First-principles data

Q: What does r2SCAN on r2SCAN+rVV10 geometries give for a surface Co atom (bonded to 7 Si, and to I and Ti of the adsorbate; 0.4 Å below the adsorbate-free surface's top heavy atom; one of 2 alike) beside reacted TiI4 (split into I3Ti (on Co and Si) and I (on Co and Si)) on clean CoSi₂(111) surface with Si–Co–Si trilayer termination (coverage 0.91 per nm²) (remark: other products may be lower)?
A: The Bader atomic charge q(Co) in the electronic ground state is -0.84 e and the net Bader charge of the core-ionized cobalt atom, core-hole charge included is -0.57 e.

Task: estimate the DFT-LDA result for perovskite SrZrO3 with 1 Y for Zr and 1 Nb for Zr in 8 formula units (lowest arrangement found, stress-free, space group P-1, pseudocubic axes a ≤ b ≤ c) (remark: the same calculation in PBEsol on the r2SCAN+rVV10 structure missed its lab check).
Answer: ion-clamped dielectric constant in the a direction 4.67, high-frequency relative permittivity ε_∞ in the b direction 4.69 and cc component of the high-frequency dielectric tensor ε_∞ 4.70

Q: What does r2SCAN+rVV10 give for an m-ZrO₂ (101) slab in vacuum (P21/c, 8 cation layers) (with 2 H2O taken up on each face per 42 Å² cell) (remark: not checked against measurements; sensitive to the arrangement of H; the k-mesh can miss a band edge)?
A: The VBM depth below the mean vacuum level of the two faces is 7.16 eV, the mean electron affinity of the two faces is 2.64 eV and the calculated energy band gap (counting any surface states) is 4.52 eV.

Task: estimate the DFT (r2SCAN) result for an O atom (bonded to 4 In; 3.96 Å from the defect) at interstitial H (charge +1; as a hydroxyl; nearest metals Zn at 2.4 Å, Zn at 2.5 Å, In at 2.6 Å, Zn at 2.6 Å and Zn at 3.0 Å) in amorphous In-Zn oxide (In:Zn = 2:1) (remark: such values missed their lab check; a learned potential made the glass).
Answer: C_Q(¹⁷O) -2.83 MHz and quadrupole asymmetry parameter η 0.49

Q: What does rev-vdW-DF2//r2SCAN+rVV10 give for the reaction O-Y(MeCp)2* + H2O → O-Y(MeCp)(OH)* + MeCpH (co-reactant's ligand exchange; following O-H* + Y(MeCp)3 → O-Y(MeCp)2* + MeCpH; the grafted Y is bonded to one O and one OH of the surface) on α-cristobalite SiO₂(101) surface with 4.9 single silanol groups/nm² (1.63 nm² cell) (remark: r2SCAN+rVV10 missed its lab check on barriers)?
A: The E_a (from the adsorbed state) is 0.74 eV, the transition-state energy relative to the separated reactants is -0.18 eV and the activation barrier for the reverse reaction, starting from the adsorbed products is 0.28 eV.

Q: What does hybrid DFT (HSE06) give for the Si(Ga)–Ca(Ga) complex in monoclinic gallium(III) oxide (charge +1, spin 1/2, on the Ga site with 4 O at a mean 1.84 Å and the Ga site with 6 O at a mean 2.00 Å, about C1 symmetry, nucleus: O with 3 Ga at 1.84 to 1.96 Å, 2.84 Å from the atom with the most spin)?
A: The a_iso(¹⁷O) is -9.29 MHz, the anisotropic ¹⁷O hyperfine coupling constant b (A∥ = a + 2b) is -8.02 MHz, the ¹⁷O quadrupolar coupling constant C_Q is 4.51 MHz, the η is 0.47, the net unpaired spin inside the atomic Voronoi polyhedron is 0.044 electrons and the s contribution to the site's PAW-sphere spin magnetisation is 0.002 electrons.

Task: estimate the rev-vdW-DF2//r2SCAN+rVV10 result for the reaction AlCl3* + TMEDA(g) → AlCl3(TMEDA)* (TMEDA = tetramethylethylenediamine) at a top Al atom (originally bonded to 3 O) on pristine amorphous Al₂O₃ surface (1.11 nm² cell) (remark: not checked against measurements; a state may be metastable; crowded by its periodic images; one patch of a glass that a learned potential made).
Answer: energy change on ligand uptake -0.84 eV

Task: estimate the harmonic transition-state theory on r2SCAN+rVV10//rev-vdW-DF2 result for the reaction Ni(tmeda)Cl₂* + Zn* → Ni(tmeda)Cl* + ZnCl* on Ni(111) (tmeda: tetramethylethylenediamine) (remark: the same calculation in rev-vdW-DF2 missed its lab check on barriers; only an estimate, as no saddle converged).
Answer: 200 °C forward rate constant per site at unit coverages, log10(k/s⁻¹) 10.2, 300 °C forward rate constant per site at unit coverages, log10(k/s⁻¹) 10.6, 400 °C forward rate constant per site at unit coverages, log10(k/s⁻¹) 10.8 and log10 k_b (s⁻¹ per site, unit coverages) at 300 °C 2.9

Q: What does rev-vdW-DF2 give for the band of the C-C stretch of CH3 bonded to C (mixed with the rock of CH3 bonded to C; the 2nd highest in wavenumber of 4 such; one mode per cell) at the reacting site before the step O-SiH2(NHtBu)* + H2O → O-SiH2(OH)* + tBuNH2 (earlier: SiH2(NHtBu)2 binds at O-H and loses NHtBu as tBuNH2) on amorphous InGaZnO₄ with a surface OH density of 6.9 nm⁻² (1.2 nm² cell) (remark: one small patch, and a learned potential made the glass)?
A: The average length of the stretching bonds is 1.537 Å.

Task: estimate the PBEsol (partly with r2SCAN force constants) + T-matrix and Boltzmann transport result for interstitial Au in β-Si3N4 (space group P63/m) (charge +1, no free-carrier scattering, 1e20 defects/cm³, averaged over directions) (remark: the same calculation in r2SCAN missed its lab check on dopants that give free carriers; the defect's scattering is probably a little low; this method makes the pure crystal's conductivity far too high).
Answer: phononic thermal conductivity k_ph at 200 K 135 W/(m K), phononic thermal conductivity k_ph at 400 K 72.8 W/(m K) and phononic thermal conductivity k_ph at 600 K 48.7 W/(m K)

Task: estimate the PW6B95-D3(BJ)//ωB97X-D3(BJ) result for the reactant complex of the gas-phase protolysis Ru(Me-amd)2(CO)2 + HCOOH → Ru(Me-amd)(HCOO)(CO)2 + HMe-amd (singlet; HMe-amd: N,N'-dimethylacetamidine, Me-amd: N,N'-dimethylacetamidinate) (remark: not checked against measurements).
Answer: ΔH(298 K) relative to separated reactants -42.6 kJ/mol

Task: estimate the LAK on r2SCAN geometries result for an O atom (bonded to 1 In and 3 Ga at 1.89 to 2.21 Å) in In-Ga-Zn oxide (amorphous, 1:3:2 metal atomic ratio) (defect-free, quenched sample 6) (remark: such values missed their lab check; a learned potential made the glass; the sign means little, as η is near 1).
Answer: C_Q(¹⁷O) 3.33 MHz

Task: estimate the r2SCAN+rVV10 result for initially bare 4H-SiC(112̄0) after adsorption of 14.9 Br per nm² (1.07 nm² cell) (remark: a rebuilt layer, which a real surface needn't reach).
Answer: mean Bader charge before the modification, lifted surface Si bonded to 3 Br of the added atoms 2.75 e and mean Bader charge after the modification, lifted surface Si bonded to 3 Br of the added atoms 2.76 e

Q: What does optB88-vdW on rev-vdW-DF2 geometries give for an ordered monolayer of the phosphonic acid C12H27O3P (R-PO(OH)2 → RPO3* + H2, R = dodecyl) on (111) face of bare platinum (4.28 molecules per nm², 2 per cell) (remark: this kind of calculation missed its lab check; such changes were mostly too negative; noisy by about 0.05 eV)?
A: The work function difference (coated minus uncoated) is -1.50 eV.

Task: estimate the LC-ωPBE-D3(BJ)/SMD//B3LYP-D4 result for attack by two HF(aq) on the SiN_x model cluster Si(OH)F₂-NHSiH₃ with rupture of the Si–N bond (3 further explicit waters, etchant at 1 mol/L, its parts already together, associative path) (remark: this method missed its lab check; no saddle was found, so a constrained structure stands in for it).
Answer: Gibbs free energy of TS3 (Si-N bond cleavage) relative to the separated reactants at 25 °C 5.0 kJ/mol

Q: What does r2SCAN molecular dynamics give for the recoil ejection of O from the surface of fluorinated bixbyite In2O3(111), with 3.4 bridging F per nm² (kick 50° from the outward normal at a random open azimuth to the O atom, which has 3 O-In bonds to the surface and lies 0.63 Å below the highest atom, 1.78 nm² cell at 0 K, one trajectory after a recoil of 7.463 eV)?
A: The restoring force on O at 9.05 fs is -0.81 eV/Å, the restoring force on O at 17.58 fs is 2.09 eV/Å, the restoring force on O at 26.25 fs is 1.96 eV/Å, the restoring force on O at 38.73 fs is 1.66 eV/Å, the restoring force on O at 54.97 fs is 0.79 eV/Å and the restoring force on O at 84.12 fs is 0.21 eV/Å.

Q: What does PBEsol on HSE06 geometries give for the Ti(Hf)–Sc(Hf) complex in ordered Hf₀.₅Zr₀.₅O₂ (space group Pc, #7) (polar orthorhombic phase, Hf and Zr in alternate (001) planes, charge 0, spin 1/2, about C1 symmetry, nucleus: Zr with 7 O at 2.03 to 2.26 Å, 3.16 Å from the atom with the most spin) (remark: a lower, rearranged state exists)?
A: The net unpaired spin inside the atomic Voronoi polyhedron is -0.003 electrons.

Task: estimate the HSE06-D3//r2SCAN+rVV10 result for acetylacetone (enol) adsorbed on GaAs(100)-(2×2), ending in As-S pairs (coverage 0.78 per nm², intact) (remark: not checked against measurements).
Answer: electronic adsorption energy ΔE_ads, exothermic negative -0.89 eV

Task: estimate the rev-vdW-DF2 result for the reaction SiCl₄* → SiCl₃* + Cl* on Si-terminated NiSi₂(111) precovered with 5.2 CH₂CHCH₂ per nm² (1.15 nm² cell) (remark: this method missed its lab check on clean surfaces' barriers; the layer has a lower arrangement that the search missed; the surface itself rearranges; the search may have missed a lower arrangement of the layer; the barrier may be too low, as DFT didn't follow the whole path).
Answer: apparent activation barrier, referenced to the gas-phase reactant 1.73 eV

Q: What does rev-vdW-DF2 give for an ordered monolayer of the alcohol C18H38O (R-OH → RO* + H*, R = octadecyl, H* on a surface anion) on bare tetragonal SrTiO3(001), SrO-ended (4.95 molecules per nm², 3 per cell) (remark: this kind of calculation missed its lab check; such tilts were far too large)?
A: The average tail tilt angle from the surface normal is 31 degrees.

Q: What does DFT-LDA give for monoclinic (P21/c) ZrO2 with Y on 6.25% of the cation sites and H on 3.12% of the anion sites (stress-free, one quasi-random Zr30Y2O62H2 cell) (remark: not checked against measurements)?
A: The total energy relative to the ferroelectric orthorhombic phase (Pca21) is -32.5 meV per formula unit.

Q: What does DD-RSH-CAM give for Fe(Nb) in B-niobium(V) oxide (remark: a charge may not be stable; this method missed its lab check on levels)?
A: The E_ZPL (electron capture, initial charge -1) is 2.80 eV, the E_rel (e⁻ capture at q = -1) is 1.77 eV, the ⟨ħω⟩ (e⁻ capture, initial q = -1) is 50 meV, the Huang–Rhys factor (lower bound) for electron capture in the -1 charge state is 35.4, the classical barrier for electron capture by multiphonon emission at a center of charge -1 is 0.15 eV and the free-to-bound emission peak (radiative electron capture, initial q = -1) is 1.03 eV.

Task: estimate the DFT (r2SCAN) result for Se(O) in tetragonal germania (remark: this charge state isn't settled).
Answer: Se site-projected magnetic moment inside the PAW augmentation sphere, defect charge +1 0.48 Bohr magnetons

Q: What does harmonic transition-state theory on rev-vdW-DF2 give for the reaction Ni(tmeda)Cl* + AlH(CH3)2Cl* → NiH(tmeda)Cl* + Al(CH3)2Cl* on Al-terminated NiAl(100) (tmeda: tetramethylethylenediamine) (remark: this method missed its lab check on barriers; the barrier may be far too high, as the path may not begin at the reactant's lowest pose; no saddle, as the path falls straight to the products)?
A: The log10 k_b (s⁻¹ per site, unit coverages) at 300 °C is 6.2.

Q: What does rev-vdW-DF2//r2SCAN+rVV10 give for the etch step (*Ge)SiHF2 → *GeH + SiF2(g) (SiF2 leaving) on Ge(111), with one H on each top Ge atom (1.25 nm² cell) (remark: r2SCAN+rVV10 missed its lab check on desorption)?
A: The energy change on reaction to the separated products is 1.66 eV.

Q: What does r2SCAN+rVV10 give for a surface O atom (bonded to Hf, and to Ti of the adsorbate; level with the adsorbate-free surface's top heavy atom) beside the adsorbed product of the step O-H* + O-Ti(OiPr)3* → (O)2Ti(OiPr)2* + iPrOH (earlier: Ti(OiPr)4 binds at O-H and loses OiPr as iPrOH) on hydroxylated monoclinic HfO2(-111), with 2.3 terminal OH and 2.3 bridging OH per nm² (coverage 0.76 per nm²) (remark: the product may have lower forms)?
A: The O–Hf bond length is 2.06 Å and the oxygen–titanium bond distance to the adsorbate is 1.75 Å.

Task: estimate the HSE06 on r2SCAN geometries result for an O atom (bonded to 3 In and 1 Ga; 3.10 Å from the defect) at an O vacancy holding one H (charge +1; as H on metal; the missing O was bonded to 1 In and 2 Ga; nearest metals Ga at 1.6 Å, Ga at 2.8 Å, In at 2.8 Å, In at 2.9 Å and Zn at 3.2 Å) in amorphous In-Ga-Zn oxide (In:Ga:Zn = 1:2:1) (remark: such values missed their lab check; a learned potential made the glass; the sign means little, as η is near 1).
Answer: C_Q(¹⁷O) -3.27 MHz

Q: What does PBEsol on HSE06 geometries give for Al on Sn's site next to Nb on Sn's site in rutile SnO2 (space group P42/mnm) (charge +1, spin 1/2, about Cs symmetry, nucleus: Al with 6 O at 1.90 to 2.17 Å, part of the defect, 2.03 Å from the atom with the most spin) (remark: the isotropic part lacks core polarization)?
A: The ²⁷Al Fermi contact coupling A_iso is -14.6 MHz and the b(²⁷Al) = (A_∥ − A_iso)/2 is 0.44 MHz.

Q: What does hybrid DFT (HSE06) give for the F(N)–B(Ga) complex in GaN (gallium(III) nitride) (charge +1, spin 1/2, about C1 symmetry, nucleus: Ga with 3 N at 1.95 to 1.96 Å, with the most spin) (remark: this charge is never the stable one; the isotropic part lacks core polarization)?
A: The gallium-69 contact hyperfine constant is 2275 MHz and the Ga-69 dipolar hyperfine constant A_dip (A∥ = A_iso + 2A_dip) is 85.4 MHz.

Q: What does r2SCAN+rVV10 with HSE06 band edges + a hydrogenic model with r2SCAN's band mass give for interstitial Ag in γ-InSe (space group R3m) (in the growth that favours it most, with chemical potentials relative to the elements of 0 eV for Ag) (remark: a lower state may be missing; not checked against measurements)?
A: The formation energy in the 0 charge state with the Fermi level at the valence band maximum is 1.35 eV.

Task: estimate the TASK result for N replacing O near the interface of an amorphous Al₂O₃ layer on amorphous InGaZn₄O₇ (5.2 Å into the amorphous Al2O3 from interface 1, at a site bonded to 3 Al) (remark: one site in one model; a metastable level in HSE06; the same calculation in HSE06 missed its lab check).
Answer: thermodynamic transition level ε(+1/0) relative to the valence band maximum of amorphous InGaZn₄O₇ 0.95 eV and thermodynamic transition level ε(0/-1) relative to the valence band maximum of amorphous InGaZn₄O₇ 1.20 eV

Q: What does LAK on r2SCAN geometries give for 3C-SiC (F-43m) containing 3.0×10²¹ cm⁻³ of substitutional Mg_Si (6.25% of the Si sublattice) (periodic array of neutral dopants, at the undoped r2SCAN lattice, no spin-orbit coupling) (remark: not checked against measurements; its carriers are neither clearly free nor bound; the valence band edge is ill-defined)?
A: The ΔE on doping, lowest split VBM level (minority spin) is -0.370 eV, the VBM spectral weight in the lowest of its split levels (minority spin) is 49 %, the dopant-induced shift ΔE of the second-lowest sublevel of the minority-spin valence-band edge is 0.725 eV and the host VBM character of the second-lowest VBM-derived minority-spin level is 47 %.